crystal, system, theory, V kinetic energy perpendicular to the surface at 110.62 fs [eV], V kinetic energy perpendicular to the surface at 141.49 fs [eV]
bare (100)-oriented VN surface, "recoil ejection of V from the surface, kick along the outward normal to the V atom, which has 5 V-N bonds to the surface and lies 0.33 Å below the highest atom, 0.67 nm² cell at 0 K, one trajectory after a recoil of 8.125 eV", r²SCAN molecular dynamics, 0.71, 0.51